Computed values

r²SCAN+rVV10 with HSE06 band edges run on Ir(001) on La2O3(0001) (A-type sesquioxide structure) finished: electron barrier = 2.72 eV
r²SCAN+rVV10 with HSE06 band edges run on cubic titanium carbide (100)/orthorhombic Cu2HgSiS4(010) (remark: this method failed a lab check: a barrier's change between two metals on one substrate) finished: electron barrier = 0.951 eV, hole barrier = 0.689 eV
r²SCAN+rVV10 with HSE06 band edges run on cubic copper(110)/cubic zirconia(110) (remark: this method failed a lab check: a barrier's change between two metals on one substrate) finished: electron barrier = 1.21 eV, hole barrier = 3.78 eV [expt.: Cu on ZrO2: Schottky barrier for electrons 3.25 eV (ALD film on (100) Si, internal photoemission)]
r²SCAN+rVV10 with HSE06 band edges run on ML tin selenide in contact with copper(111) (remark: this method failed a lab check: a barrier's change between two contacts, against spectra) finished: electron barrier = 0.658 eV, hole barrier = 0.887 eV
r²SCAN with hybrid band edges run on interface between a-Sc0.6Ti0.4O1.24N0.31 and 4H-SiC (remark: a learned potential made the glass; this method failed a lab check: barrier for electrons) finished: electron barrier = -0.369 eV
r²SCAN+rVV10 with HSE06 band edges run on Pm-3m HoTl(110) on I4/mcm TlSe(211) (remark: this method failed a lab check: a barrier's change between two metals on one substrate; 4f levels left out) finished: electron barrier = -0.0729 eV, hole barrier = 0.596 eV
r²SCAN+rVV10 with HSE06 band edges run on I4/mmm NbGa3(101) on P2/c ScTaO4(010) (remark: this method failed a lab check: a barrier's change between two metals on one substrate) finished: electron barrier = 1.12 eV, hole barrier = 4.67 eV
r²SCAN+rVV10 with HSE06 band edges run on titanium disilicide (111) (Fddd)/monoclinic Bi2Se3O10(110) (remark: this method failed a lab check: a barrier's change between two metals on one substrate) finished: electron barrier = 1.32 eV, hole barrier = 3.37 eV